Ti (space group P63/mmc), free-standing 0.78 nm diameter [10-10] nanowire, 14 atoms per repeat; r2SCAN meta-GGA (remark: partly reconstructed from the ideal cut; magnetic here, unlike the bulk, perhaps spuriously); mean change in bond length after relaxation, relative to the as-cut structure: 1.1 %; largest center-to-center distance between atoms across the nanowire: 5.3 Å